Q: What does TASK give for Fe substituting for V (site 2 of 4) in ZrNb3V8 (P3m1) (1 in 24)?
A: The density of states N(E) averaged over approximately EF ± 0.4 eV is 1.004 states/eV per atom.

Task: estimate the r2SCAN+SOC result for Ta3Pd7Au2 (#139).
Answer: density of states N(E) averaged over approximately EF ± 0.4 eV 0.456 states/eV per atom

Q: What does PBEsol give for a neutral Sr vacancy (16-fold site) in Sr3PtPd8 (C2/m) (36-atom cell)?
A: The density of states N(E) averaged over approximately EF ± 0.4 eV is 0.678 states/eV per atom.

Task: estimate the BEEF-vdW result for Sc3Cu4Si2 (#189).
Answer: density of states N(E) averaged over approximately EF ± 0.4 eV 0.537 states/eV per atom

Q: What does HSE06 give for MgTi2O4 (#141)?
A: The density of states N(E) averaged over approximately EF ± 0.4 eV is 0.313 states/eV per atom.

Task: estimate the vdW-DF2 result for Ti4Al3 (#65).
Answer: density of states N(E) averaged over approximately EF ± 0.4 eV 0.723 states/eV per atom

Q: What does HSE06 give for PdAsS (#198)?
A: The density of states N(E) averaged over approximately EF ± 0.4 eV is 0.357 states/eV per atom.

Q: What does r2SCAN give for Tb incorporated on the Y sublattice in Y2ScGa9 (#123) (1 in 4)?
A: The density of states N(E) averaged over approximately EF ± 0.4 eV is 0.447 states/eV per atom, the spin polarization near EF is -20.60 %, the total spin magnetic moment of the cell is 5.83 μB and the maximum atom-resolved spin moment is 6.021 μB.

Task: estimate the BLYP result for Ni substituting for Ir in LaTa2Ir2 (I4/mmm) (10% Ni).
Answer: density of states N(E) averaged over approximately EF ± 0.4 eV 0.694 states/eV per atom

Q: What does r2SCAN+rVV10 give for MnRhCoSi (F-43m)?
A: The density of states N(E) averaged over approximately EF ± 0.4 eV is 0.264 states/eV per atom, the spin polarization near EF is 87.68 % and the maximum atom-resolved spin moment is 3.534 μB.

Q: What does EV93 give for a neutral Ti vacancy (13-fold site) in Ti6NiAl2 (#189) (27-atom cell)?
A: The density of states N(E) averaged over approximately EF ± 0.4 eV is 1.033 states/eV per atom.

Q: What does WC give for V2GaC (R3m)?
A: The density of states N(E) averaged over approximately EF ± 0.4 eV is 0.534 states/eV per atom.